Q: What does r2SCAN+rVV10 give for Ce$_{2}$SI$_{2}$ in R$\bar{3}$m, no. 166?
A: The heat of formation is -1.90 eV atom⁻¹.

Task: estimate the r2SCAN+U result for Ba$_{2}$LuFeO$_{6}$ in Fm$\bar{3}$m, no. 225.
Answer: maximum integrated spin magnetization within an atomic sphere 2.79 μB

Q: What does r2SCAN+U+rVV10 shifted to the HSE06 gap give for FrTi$_{2}$Cl$_{7}$ in P2$_{1}$/m, no. 11?
A: The lowest photon energy with direct absorption coefficient α$_{dir}$ ≥ 1 μm⁻¹ is 2.82 eV, the computed blueshift of the absorption onset from the bandgap is 0.00 eV, the lowest photon energy with direct absorption coefficient α$_{dir}$ ≥ 10 μm⁻¹ is 4.60 eV, the 589 nm absorption coefficient due to k-conserving transitions is 0.00 per μm and the maximum theoretical PV efficiency for a 0.5-micrometer-thick absorber (direct absorption only) is 3.2 %.

Q: What does r²SCAN give for ScTiCoNi in F-43m?
A: The reflectance trough wavelength is 490 nm and the dip reflectivity R$_{dip}$ is 42 %.

Task: estimate the r²SCAN result for Ti$_{3}$GaO in Cmcm, no. 63.
Answer: O 2p orbital occupancy per atom 4.9 and oxygen 2p band centre (filled states only, Fermi level at zero) -7.70 eV

Task: estimate the r²SCAN result for Zr$_{3}$Co$_{2}$Ga$_{4}$ in P$\bar{6}$, no. 174.
Answer: first-neighbor distance r(Co–Ga) 2.50 Å, NN Ga–Ga separation 2.60 Å and first-neighbor distance r(Zr–Co) 2.67 Å

Q: What does r²SCAN give for barium orthogermanate in P2$_{1}$/m, no. 11?
A: The O 2p orbital occupancy per atom is 5.2 and the mean energy of the filled oxygen 2p states measured from the valence band edge is -1.30 eV.

Task: estimate the r2SCAN+rVV10 result for TlSrSeI in R3m.
Answer: zz component of the Se electric-field-gradient tensor in its principal axis system -0.015 ×10²¹ V/m², EFG asymmetry (Se) 0.00, zz component of the I electric-field-gradient tensor in its principal axis system 5.03 ×10²¹ V/m², EFG asymmetry (I) 0.00, absolute value of eQV_zz/h at the iodine nucleus 83.6 MHz and highest zero-field quadrupole resonance frequency of the I nuclei 25.1 MHz

Q: What does r2SCAN+rVV10 give for CsK$_{2}$AgO in P4/mmm, no. 123?
A: The atomic volume is 32.3 Å³/atom.

Task: estimate the r²SCAN result for Nb$_{2}$MnCo$_{9}$ in P4/mmm, no. 123.
Answer: ε$_{2}$ at 3 eV excluding the intraband (Drude) term 22 and ε$_{2}$ at 5 eV excluding the intraband (Drude) term 7.6

Q: What does r²SCAN give for Ta$_{3}$Nb$_{4}$W$_{4}$ in C2/m, no. 12?
A: The atomic volume is 17.1 Å³/atom.

Task: estimate the r²SCAN result for Cr$_{2}$Mn$_{4}$Ga$_{3}$N$_{3}$ in C2/c, no. 15.
Answer: density of states at the Fermi level 0.29 per eV per atom

Task: estimate the r²SCAN result for HfZrMnIr in F-43m.
Answer: density of states at the Fermi level 0.19 per eV per atom

Q: What does r2SCAN+U+rVV10 give for Cs$_{2}$SrVCl$_{6}$ in Fm$\bar{3}$m, no. 225?
A: The ΔE$_{hull}$ is 22 meV/atom and the crystal density is 3.44 g/cm3.

Task: estimate the r²SCAN result for NbNi$_{9}$Cu$_{2}$ in P4/mmm, no. 123.
Answer: shear modulus of elasticity 88.4 GPa, Young's modulus of elasticity 233 GPa, Poisson's ratio σ 0.32, crystal density 9.28 g/cm3, hydrostatic bulk modulus 212 GPa and A^U 1.1

Q: What does r²SCAN give for Rh$_{2}$SiAs in Pmn2$_{1}$, no. 31?
A: The bulk resistivity times mean free path along the axis where the product is largest is 61.5 ×10⁻¹⁶ Ω m².